Crystal  Space group  System  Functional  Remark  Energy relative to the FM-initialized state [meV per Cr atom]
CrTaN₂  P4/mmm, no. 123  spins alternating (100) planes  WC  doubtful: it includes the strain energy of another functional's geometry  99.08